Calculated properties

When F-43m GaSb(110) on P-3m1 TiS2(0001) is calculated with r2SCAN+rVV10, the interfacial work of separation is 0.267 J/m², the minimum distance across the interface d$_{min}$ is 2.36 Å and the interfacial dipole is -1.52 eV.